First-principles data

compound; case; functional; remark; result
α-cristobalite SiO2(101) with 4.9 single silanols per nm²; "surface O atom (bonded to Si, and to Zr of the adsorbate; 0.3 Å below the adsorbate-free surface's top heavy atom) beside the adsorbed product of the step O-Zr(NEtMe)3* + NH3 → O-Zr(NH2)(NEtMe)2* + HNEtMe (earlier: Zr(NEtMe)4 binds at O-H and loses NEtMe as HNEtMe), coverage 0.61 per nm²"; PBEsol ΔSCF on r2SCAN+rVV10 geometries; "its lab check passed, but had no case like this; the product may have lower forms"; "core-level O 1s binding energy (from the vacuum level of the adsorbate-free surface, calibrated to one measured line) 536.27 eV; core-level O 1s binding-energy shift (relative to the substrate's own line) -1.67 eV"
hydroxylated m-HfO2(-111) slab with 2.3 singly coordinated and 2.3 bridge-bonded OH groups per nm² of surface; "surface O atom (bonded to 2 Hf, and to C of the adsorbate; 0.7 Å below the adsorbate-free surface's top heavy atom) beside intact adsorbed Co(CO)3(NO), surface coverage 0.76 nm⁻²"; r2SCAN ΔSCF on r2SCAN+rVV10 geometries; "its lab check passed, but had no case like this; a bond of the surface opens"; "core-level O 1s binding energy (from the vacuum level of the adsorbate-free surface, calibrated to one measured line) 536.77 eV; core-level O 1s binding-energy shift (relative to the substrate's own line) 1.57 eV; initial-state part of the O 1s shift (relative to the substrate's own line) 1.07 eV; final-state (screening) part of the O 1s shift (relative to the substrate's own line) 0.50 eV"
hydroxyl-terminated α-Al2O3(0001) at a bridging OH coverage of 15.3 nm⁻²; "surface O atom (bonded to H and 2 Al, and to In of the adsorbate; 0.1 Å above the adsorbate-free surface's top heavy atom) beside the adsorbed product of the step O-H* + O-InMe2* → (O)2InMe* + CH4 (earlier: InMe3 binds at O-H and loses Me as CH4), surface coverage 0.73 nm⁻²"; r2SCAN ΔSCF on r2SCAN+rVV10 geometries; "its lab check passed, but had no case like this; the product may have lower forms"; "core-level O 1s binding energy (from the vacuum level of the adsorbate-free surface, calibrated to one measured line) 536.45 eV; core-level O 1s binding-energy shift (relative to the substrate's own line) 2.21 eV; initial-state part of the O 1s shift (relative to the substrate's own line) 1.67 eV; final-state (screening) part of the O 1s shift (relative to the substrate's own line) 0.54 eV"